| Crystal | Space group | Theory | Intrinsic Seebeck coefficient at 900 K [μV K⁻¹] |
|---|---|---|---|
| Ba3Te2Se | P-3m1 | HSE06+SOC | -522 |